Formula & Space group & Case & Method & Remark & Result \\
\hline
brookite TiO₂(100) (Pbca, free-standing slab, 6 cation layers) & - & indexed on a 9.2 × 5.4 × 5.1 Å cell, with 1 × (O replaced by 2 F) on each face per 28 Å² cell & PBEsol on r2SCAN+rVV10 geometries & not checked against measurements & E_surf (mean of both faces, relative to the crystal and free HF and H2O at 0 K) 0.11 J/m²; ΔE per O → 2 F exchange vs. the bare slab (HF in, H₂O out, negative if favorable) -1.562 eV; abs(E_vac(top face) − E_vac(bottom face)) 0.00 eV \\
gaseous AlH2(OtBu) & - & name: (tert-butoxo)dihydridoaluminium & ωB97M-V without VV10//ωB97X-D3(BJ) & - & dipole moment μ 1.21 D \\
adsorbate-free W(110) against non-crystalline Si₃N₄ with 4.3 NH₂ and 4.3 NH per square nanometre & - & initial uptake of MoCl5 after the inhibitor p-toluidine (100 Pa; a layer with a one-molecule gap in each cell wherever it stays), precursor at 10 Pa & transition-state theory on optB88-vdW//r2SCAN+rVV10 (no better than guessing on published processes) & r2SCAN+rVV10 missed its lab check on sticking probabilities; first steps on ideal surfaces, not a film's selectivity; one patch of a glass that a learned potential made; the slab has a lower form; this approach missed its lab check on selectivity; uptake on Si3N4 may be too high; uptake on W(110) may be too high & log10 of the relative uptake rate on W(110) versus Si₃N₄ at 250 °C 0.0; log10 of the relative uptake rate on W(110) versus Si₃N₄ at 400 °C 0.0; log10 of the relative uptake rate on W(110) versus Si₃N₄ at 550 °C 0.4 \\
dissociative electron attachment to gas-phase TaHF₃ yielding TaHF₂⁻ + F & - & - & PBE0-D3(BJ)//ωB97X-D3(BJ) & not checked against measurements & thermochemical threshold at 0 K 5.14 eV \\
gas-phase unimolecular decomposition of the WO₂Br cation to WO₂ + Br⁺ & - & - & ωB97M-V//ωB97X-D3(BJ) & not checked against measurements; spin-contaminated & 0 K dissociation energy 6.38 eV \\
amorphous In2O3 & - & O atom (bonded to 3 In; 3.25 Å from the defect) at an O vacancy (charge 0; the missing O was bonded to 4 In; nearest metals In at 1.8 Å, In at 2.0 Å, In at 2.6 Å, In at 3.0 Å and In at 3.7 Å) & HSE06 on r2SCAN geometries & such values missed their lab check; a learned potential made the glass; it may ionize in a larger cell & electric quadrupole coupling constant C_Q of the O-17 nucleus 5.98 MHz \\
SiO2 on Si0.75Ge0.25(110) strained to Si & - & Si dangling bond (backed by three Si, a centre of the Pb family) near the interface, 0.7 Å into the Si0.75Ge0.25 from interface 2, total charge +1, reaction: Si-H + H on an anion → bare Si + H2 & r²SCAN & one path at one site in one model; the H2 is bound to the site; the same calculation in HSE06 missed its lab check & reactant-state energy relative to the separated neutral dangling bond, H₂ gas molecule and hole at the top of the Si₀.₇₅Ge₀.₂₅ valence band -0.02 eV; E_TS relative to isolated DB⁰ + H₂(g) + h⁺ at the Si₀.₇₅Ge₀.₂₅ VBM 0.44 eV; final-state energy minus the summed energies of the lone neutral dangling bond, gas-phase H₂ and a hole at the Si₀.₇₅Ge₀.₂₅ valence band edge 0.31 eV \\
polar Pca2₁ Hf₀.₅Zr₀.₅O₂ containing Sc on 12.5% of cation sites together with compensating O-site vacancies on 3.12% of O sites & - & stress-free, one quasi-random Hf14Zr14Sc4O62 cell, single domain, axis 1 the long one and 3 along the polarization as counted from fluorite & PBEsol & not checked against measurements; functionals disagree widely & piezoelectric charge constant d33 -0.3 pm/V; thin-film piezoelectric coefficient d33,f along c, substrate-clamped -0.71 pm/V \\
Ga dangling bond (backed by two As and one O) with added H near the interface of Al2O3 on Ga-terminated GaAs(001) & - & 0.7 Å into the GaAs from interface 1, the upper cation-terminated (001) face of GaAs against Al2O3 & HISS & one site in one model; a lower structure may be missing; not checked against measurements & defect passivation energy with a reservoir of H₂ molecules and a mid-gap Fermi level in GaAs (negative for an exothermic reaction) -0.38 eV \\
amorphous Ga-Zn mixed oxide with a molar Ga-to-Zn ratio of 2:1 & - & O atom (bonded to 2 Ga and 1 Zn; 2.75 Å from the defect) at an O vacancy holding two H (charge +2; as one H on metal and a hydroxyl; the missing O was bonded to 3 Ga; nearest metals Ga at 1.6 Å, Ga at 2.0 Å, Ga at 2.3 Å, Zn at 3.1 Å and Ga at 3.2 Å) & r²SCAN & such values missed their lab check; a learned potential made the glass & electric quadrupole coupling constant C_Q of the O-17 nucleus 4.38 MHz; EFG asymmetry parameter η 0.72 \\
amorphous Ga2O3 & - & Ga atom (bonded to 5 O at 1.85 to 2.02 Å), defect-free, quenched sample 1 & HSE06 on r2SCAN geometries & such values missed their lab check; a learned potential made the glass & ⁷¹Ga QCC (C_Q) -25.2 MHz \\
gaseous Hacnac & - & name: 4-methylamino-3-penten-2-one & binary-encounter-Bethe (BEB) theory on Hartree-Fock orbitals with an ωB97M-V threshold & not checked against measurements & position of the maximum in the electron ionisation cross-section 80 eV \\
gaseous NiF(dmap) & - & name: (1-dimethylamino-2-propoxo)fluoronickel & ωB97M-V//ωB97X-D3(BJ) & not checked against measurements & ionization energy (adiabatic) 8.46 eV; adiabatic EA 0.81 eV; vertical photodetachment energy of the anion 1.12 eV \\
C54 TiSi2(001) roughened by 0.25 monolayer of its own atoms on random lattice sites & - & mean of 2 samples, 157 Å² surface cell, with a the shortest axis and c the longest & LAK + Boltzmann transport & the same calculation in r2SCAN missed its lab check on pure metals; the bare face reconstructs in this cell; a lower electronic state was found but not used & complement of the specularity parameter, 1 - p (0 for specular scattering) 0.727; excess resistivity × film thickness per surface, thick-film limit, mean over current directions 11.89 μΩ cm nm; excess resistivity × film thickness per surface, thick-film limit, for current flow along [100] 12.91 μΩ cm nm; excess resistivity × film thickness per surface, thick-film limit, for current flow along [010] 10.86 μΩ cm nm \\
silicon (100)-(2×1) surface, dimer dangling bonds each saturated by one H & - & reaction Si-H* + AlEt3 → Si-AlEt2* + C2H6 (ligand exchange on a hydrogen-ended surface), 1.18 nm² cell & transition-state theory on ωB97M-V//r2SCAN+rVV10 with a CCSD(T) cluster correction & not checked against measurements & log10[k(100 °C)/s⁻¹], starting from the adsorbed state -2.0; log10[k(200 °C)/s⁻¹], starting from the adsorbed state 1.1; log10[k(300 °C)/s⁻¹], starting from the adsorbed state 3.1; log10[k(400 °C)/s⁻¹], starting from the adsorbed state 4.5 \\
a-InGaZnO₄ & - & O atom (bonded to 2 Ga and 1 Zn; 3.04 Å from the defect) at an O vacancy (charge +2; the missing O was bonded to 1 In, 1 Ga and 1 Zn; nearest metals Ga at 2.1 Å, Zn at 2.1 Å, In at 2.5 Å, Ga at 3.0 Å and Zn at 3.4 Å) & HSE06 on r2SCAN geometries & such values missed their lab check; a learned potential made the glass & electric quadrupole coupling constant C_Q of the O-17 nucleus 5.16 MHz \\
electron-impact ion-pair formation from gas-phase CoCl₂(C₂H₄) producing CoCl₂⁻ and C₂H₄⁺ & - & - & r2SCAN-D4//ωB97X-D3(BJ) & not checked against measurements & thermochemical threshold at 0 K 8.31 eV \\
an adatom of O on free-standing monolayer BiOCl & - & - & r2SCAN+rVV10 & the same atoms are lower as another defect; not checked against measurements & zero-charge defect formation energy, O₂ gas reservoir 2.39 eV \\
cleavage of hydrogen from surface-bound CH₂OH, with CHOH and H both staying adsorbed, on θ-CuAl₂(001) terminated by aluminum & - & - & optB88-vdW//rev-vdW-DF2 & not checked against measurements & surface reaction energy ΔE, each adsorbate in its own cell -0.02 eV \\
indium monoantimonide & F4̄3m, #216 & Be_In at the (111) intrinsic stacking fault, charge -1 & HSE06 on r2SCAN geometries (VASP) & not checked against measurements; uncertain by about 0.005 eV from the potential step across the fault & dopant segregation energy at the site closest to the fault plane, taken from the side of the polar fault with the lower dopant energy, negative values meaning segregation is favored 0.051 eV; minimum segregation energy over sites near the planar fault, for the side of the polar fault on which the defect has the lower energy, negative if bound to the fault 0.017 eV \\
amorphous phase of In-Ga-Zn-O with 3:1:2 cation stoichiometry & - & O atom (bonded to 2 In and 1 Ga; 3.43 Å from the defect) at an O vacancy (charge +2; the missing O was bonded to 1 In, 2 Ga and 1 Zn; nearest metals Zn at 2.0 Å, In at 2.1 Å, Ga at 2.2 Å, Ga at 2.3 Å and In at 3.7 Å) & r²SCAN & not checked against measurements; a learned potential made the glass; includes a lasting rearrangement of the glass; without the cell's charged background, about 0.2 eV higher per unit of positive charge; with the core hole its sign may differ & initial-state O 1s binding energy relative to the average for oxygen in the defect-free film -0.08 eV; initial-state O 1s core-level binding energy shift relative to the same atom in the defect-free structure 0.33 eV \\
one adsorbed Ir atom at a B-type step (triangular microfacet) of Ir(111) with an alternating Ir–Ru step edge & - & - & transition-state theory on RPBE with PBEsol's prefactor & the same calculation in r2SCAN+rVV10 missed its lab check on barriers; the added element's arrangement is assumed & per-path rate constant for interlayer hopping down the step at 25 °C 2e+06 s⁻¹; per-path rate constant for interlayer hopping down the step at 100 °C 3e+07 s⁻¹; per-path rate constant for interlayer hopping down the step at 250 °C 6.9e+08 s⁻¹; per-path rate constant for interlayer hopping down the step at 400 °C 3.9e+09 s⁻¹ \\
substitutional Ag at the Nb site 4.1 Å below the Si-terminated NbSi₂(101̄2) surface & - & - & rev-vdW-DF2 & - & height of Ag relative to the top atomic plane of the clean surface -4.15 angstrom; Ag off-centering distance 0.03 angstrom; minimum Ag–Si interatomic distance 2.69 angstrom; minimum Ag–Nb interatomic distance 3.20 angstrom; Ag Bader charge -0.27 e; maximum displacement of the host atoms 0.22 angstrom \\
non-crystalline RuO₂ skin on Ru(0001) carrying 3.8 OH groups per nm² (native oxide of ruthenium, modelled) & - & tricarbonyl(trimethylenemethane)ruthenium adsorbed on a full inhibitor layer of acetic acid (bound by AcOH + OH* → C2H3O2* + H2O; 3.8 per nm²), less one molecule per cell,, 1.57 nm² cell & transition-state theory on rev-vdW-DF2//r2SCAN+rVV10 & not checked against measurements; its electronic state is in doubt; one patch of a glass that a learned potential made; the reference layer relaxed to a lower form; with estimated vibrations & E_a(molecular desorption, 250 °C) in the Arrhenius rate law 0.50 eV; log10 of the rate constant for non-dissociative desorption in s⁻¹ at 150 °C 11.6; log10 of the rate constant for non-dissociative desorption in s⁻¹ at 250 °C 12.8 \\